Calculated properties

Crystal	Symmetry	Method	Formation energy [eV/atom]	observed
WO3	P21/c	r²SCAN+rVV10	-2.33	WO3 (monoclinic, P21/c): formation enthalpy = -842.7 kJ/mol, or -2.184 eV/atom (298 K)